Computed values

monoclinic C7H10O5 (#4), at 3 GPa by PET-OMAD-S+D3(BJ) (machine-learned potential) (remark: without LO-TO splitting) -> highest optical phonon frequency at Γ 3092 cm⁻¹